DFT results

PdNi2AgIn2 in Cmmm by vdW-DF-C09 (remark: doubtful: it includes the strain energy of another functional's geometry) → formation energy 0.03 eV/atom